β-Si3N4(0001) with 6.0 NH2 and 6.0 NH per nm², then modified (NH2 replaced by Br: 0.7 per nm²), recoil ejection of SiBr from the surface, T = 0 K, supercell area 1.50 nm², outward normal recoil of the whole SiBr species, with its Si atom 2.30 Å deeper than the topmost atom and 3 Si–N bonds to the surface
functional: r²SCAN molecular dynamics
remark: not checked against measurements
outward E_kin of Si after escape (estimate for 64.16 eV recoil): 0.73 eV
outward E_kin of Si after escape (estimate for 67.78 eV recoil): 2.64 eV